Fr2ScInI6 [Fm-3m], constrained to the Fr2YInI6 lattice; r²SCAN+D3(BJ)-ATM; mean high-frequency relative permittivity: 4.174; mean long-wavelength refractive index: 2.043; double refraction (n_e − n_o): 0.000
In3GaP3As [Pmm2], on the lattice of In3GaP3Sb; hybrid DFT (HSE06); calculated E_gap: 0.84 eV
NaAgF2 [P21/m]; optB86b-vdW; calculated E_gap: 0.75 eV
Ba2FeInO6 [Fm-3m]; DFT (r2SCAN) (remark: not the ground state); volume: 13.1 Å3/atom